Crystal  System  Functional  Remark  Result
t-ZrO2:Y (P42/nmc) with 12.5% Y on the cation sublattice and 3.12% charge-compensating V_O on the O sublattice  film constrained in plane to the (001) net of the polar phase, biaxially strained by -2%, own lowest-energy orientation, alloy modeled by one Zr28Y4O62 SQS  GGA-PBEsol  the same calculation in r2SCAN+rVV10 missed its lab check; a more distorted form of the stress-free polar phase is lower  energy relative to the polar orthorhombic Pca2_1 film -60.7 meV per formula unit
Si–N bond cleavage by aqueous OH⁻ in the silicon nitride cluster model Si(NH2)2(OH)-NHSiH3  6 additional explicit H₂O, etchant at 1 mol L⁻¹, associative reaction path  LC-ωPBE-D3(BJ)/SMD//B3LYP-D4  this method missed its lab check; in ωB97M-V/SMD it lies below a neighboring minimum, so is no barrier from that side  ΔG(TS3, H transfer) vs. separated reactants at 25 °C -2.7 kJ mol⁻¹
decomposition of surface-bound CH3CH2I to surface-bound CH3CHI and H on Rh(111) with 3.0 coadsorbed CH2CHCH2 per nm²  lateral cell area: 1.01 nm²  optB88-vdW//rev-vdW-DF2  the same calculation in rev-vdW-DF2 missed its lab check on clean surfaces' barriers; the barrier may be too high, as the path starts above the reactants' lowest state; the clean surface's value is doubtful  coverage-induced shift of the transition-state energy from its clean-surface value, both relative to the gas phase 0.94 eV
OH/H-terminated Ge(100)-(2×1), one of each per dimer, with all OH groups on the same side of the dimer row  reaction O-H* + AlMe3 → O-AlMe2* + CH4 (first ligand exchange), lateral cell area of 1.28 nm²  r²SCAN+rVV10  -  r(Al-O), bond formed, in the product geometry 1.75 Å